Computed values

When Hf2SnSiO8 (space group I-4m2) is calculated with MACE-MPA-0 (machine-learned potential) (remark: doubtful: the cell and its end members may not have kept one structure), the E_mix (ref. HfSiO4 and HfSnO4, both I41/amd) is 23.45 meV per atom.